According to PET-MAD-S 1.6 (machine-learned potential), Mo2P2O(0001) surface [R-3m] (6.2 Å thin film) has a surface energy of 1.17 J/m2. According to DFT-PBEsol, the (100) surface of Au2Cu5 [C2/m] (8.7 Å film) has a surface energy of 1.47 J/m2. According to DFT-PBE, ordered Hf0.25Zr0.75(11-20) surface [P-6m2] (9.5 Å thin film) (remark: doubtful: it includes the strain energy of another functional's geometry) has a surface energy of 1.69 J/m2. At the SevenNet-l3i5 (machine-learned potential) level, AlGa2P3(100) surface [I-4m2] (7.7 Å thin film) shows a surface energy of 0.77 J/m2. According to SevenNet-0 (machine-learned potential), Co3Ru2Si5(110) surface [P4/mmm] (8.1 Å thin film) has a surface energy of 0.75 J/m2. At the DFT-PBEsol level, a (001) slab of galena (lead(II) sulfide) (5.9 Å thin film) shows a surface energy of 0.17 J/m2. At the PET-OMat-S (machine-learned potential) level, ordered PdSi0.5Ge0.5(010) surface [Pmc21] (18.5 Å thin film) shows a surface energy of 1.28 J/m2. At the PBEsol+D3 level, the (110) surface of TlBi [F-43m] (14.5 Å film) (remark: doubtful: it includes the strain energy of another functional's geometry) shows a surface energy of 0.39 J/m2.